At the LAK on r²SCAN geometries level, an O atom (bonded to 3 Ga; 3.66 Å from the defect) at an O vacancy (charge +2; the missing O was bonded to 1 In and 2 Ga; nearest metals Ga at 2.1 Å, In at 2.1 Å, Ga at 2.2 Å, Ga at 2.6 Å and Ga at 3.4 Å) in amorphous oxide of In and Ga in the atomic ratio 1:2 (remark: such values missed their lab check; a learned potential made the glass) shows a C_Q (e²qQ/h) of ¹⁷O of 5.34 MHz.